Simulation summary

When Pb6Cd2S3Se5 (Pm) is calculated with GLLB-SC, the calculated minimum direct band gap is 1.254 eV.